Computed values

| formula | case | theory | remark | energy relative to the polar form [meV per 8-atom cell] |
|---|---|---|---|---|
| monolayer NbOCl<sub>2</sub> in the NbOI<sub>2</sub> structure | unpolarized state clamped to the polar lattice, +4% equibiaxial strain | HSE06 on r²SCAN+rVV10 geometries | not checked against measurements | 483.51 |